{"formula": "monoclinic HfO2", "case": "Zr incorporated on the Hf sublattice adjacent to W incorporated on the Hf sublattice, charge +1, spin 1/2, about C1 symmetry, nucleus: W with 7 O at 1.91 to 2.21 Å, part of the defect and with the most spin", "xc": "HSE06", "remark": "transition-metal guests' couplings missed their lab check; the orbital term is left out, and may be large; the isotropic part lacks core polarization; in a test radical the isotropic part was over 25% off the all-electron value", "anisotropic ¹⁸³W hyperfine coupling constant b (A∥ = a + 2b) [MHz]": 37.7}
{"formula": "HfZrO4", "sg": "Pc", "case": "W incorporated on the Hf sublattice adjacent to C incorporated on the O sublattice, polar orthorhombic phase, Hf and Zr in alternate (001) planes, charge +1, spin 1/2, on the O site with 2 Hf and 1 Zr at a mean 2.11 Å, about C1 symmetry, nucleus: W with 1 C at 1.85 Å and 6 O at 1.99 to 2.28 Å, part of the defect, 1.85 Å from the atom with the most spin", "xc": "PBEsol on HSE06 geometries", "remark": "transition-metal guests' couplings missed their lab check; this charge is never the stable one; the orbital term is left out, and may be large; the isotropic part lacks core polarization", "anisotropic ¹⁸³W hyperfine coupling constant b (A∥ = a + 2b) [MHz]": -8.98}